{"formula": "Zr2N", "sg": "P-3m1", "xc": "MS-PBEl", "electronic density of states near the Fermi level (within about 0.2 eV) [states/eV per atom]": 0.954, "Fermi-surface average of vF [10⁵ m/s]": 2.616, "total-energy difference E − E_P42/mnm [meV/atom]": 44.24}
{"formula": "Sc5YO9", "sg": "P31m", "xc": "r2SCAN", "average volume per atom [Å³ per atom]": 11.4}